{"formula": "Si dangling bond plus Cl, back-bonded to two Si and one O, near the interface of a HfO2/SiO2 stack on Si(001)", "case": "0.5 Å into the silicon from its lower (001) interface with SiO2 (interface 4)", "xc": "HSE06", "remark": "one site in one model; the site was built around H, so may be tight; a lower structure may be missing; not checked against measurements", "ΔE_pass (molecular Cl2 reference, EF at Si midgap, negative if exothermic) [eV]": -3.04, "HCl passivation energy E_pass with 1/2 H2 evolved (EF = Ev + Eg/2 of Si, exothermic if negative) [eV]": -2.06}
{"formula": "tetragonal GeO2", "case": "tungsten-for-germanium substitution, total magnetic moment 0 μB for q = +2 and 1 μB for q = +1", "xc": "HSE06", "ε(+2/+1) − Ev [eV]": 1.51, "Ec − ε(+2/+1) [eV]": 2.27}